Simulation summary

Q: What does DFT-r2SCAN give for TiVAs (No. 62)?
A: The average Bader charge of Ti is 1.23 e, the average Bader charge of V is 0.53 e and the average Bader charge of As is -1.76 e.

Q: What does DFT-r2SCAN give for Sr2Pd3Ag (No. 166)?
A: The average Bader charge of Sr is 1.31 e, the average Bader charge of Pd is -0.74 e and the average Bader charge of Ag is -0.40 e.

Task: estimate the DFT-r2SCAN result for Ba3Ca4Sn4 (Immm).
Answer: average Bader charge of Ba 1.17 e, average Bader charge of Ca 1.31 e and average Bader charge of Sn -2.18 e

Q: What does DFT-r2SCAN give for BaMg10Al2 (Fmmm)?
A: The average Bader charge of Ba is 0.99 e and the average Bader charge of Al is -2.54 e.

Task: estimate the DFT-r2SCAN result for Pd8GaSb2 (No. 12).
Answer: average Bader charge of Pd -0.24 e, average Bader charge of Ga 0.66 e and average Bader charge of Sb 0.63 e

Q: What does r²SCAN+U give for CuPtAsO6 (No. 15)?
A: The average Bader charge of Cu is 1.36 e, the average Bader charge of Pt is 1.79 e, the average Bader charge of As is 2.83 e and the average Bader charge of O is -1.00 e.

Q: What does DFT-r2SCAN give for Ag2Nb4O11 (R3c)?
A: The average Bader charge of Ag is 0.75 e, the average Bader charge of Nb is 2.90 e and the average Bader charge of O is -1.19 e.

Task: estimate the DFT-r2SCAN result for Sr2Ga5Sn (No. 63).
Answer: average Bader charge of Sr 1.36 e, average Bader charge of Ga -0.36 e and average Bader charge of Sn -0.93 e

Q: What does DFT-r2SCAN give for Mg3Rh3Zn (No. 65)?
A: The average Bader charge of Mg is 1.54 e, the average Bader charge of Rh is -1.58 e and the average Bader charge of Zn is 0.14 e.

Q: What does r²SCAN+rVV10 give for La3CBi (Pnma)?
A: The average Bader charge of La is 1.24 e, the average Bader charge of C is -2.02 e and the average Bader charge of Bi is -1.69 e.

Task: estimate the DFT-r2SCAN result for BaAuZnGa2 (No. 119).
Answer: average Bader charge of Ba 1.27 e, average Bader charge of Au -0.95 e, average Bader charge of Zn -0.08 e and average Bader charge of Ga -0.12 e

Q: What does DFT-r2SCAN give for FrRa2Nb3O10 (P4/mmm)?
A: The average Bader charge of Fr is 0.92 e, the average Bader charge of Ra is 1.63 e, the average Bader charge of Nb is 2.80 e and the average Bader charge of O is -1.26 e.

Task: estimate the DFT-r2SCAN result for Ru2FeGa (No. 225).
Answer: average Bader charge of Ru -0.52 e, average Bader charge of Fe 0.61 e and average Bader charge of Ga 0.44 e

Task: estimate the DFT-r2SCAN result for Mn2Fe7 (No. 164).
Answer: average Bader charge of Mn 0.30 e and average Bader charge of Fe -0.08 e

Q: What does DFT-r2SCAN give for Sc5Ga3 (No. 193)?
A: The average Bader charge of Sc is 1.37 e and the average Bader charge of Ga is -2.28 e.

Task: estimate the DFT-r2SCAN result for ZnIn12Bi3 (No. 123).
Answer: average Bader charge of Zn -0.08 e, average Bader charge of In 0.09 e and average Bader charge of Bi -0.32 e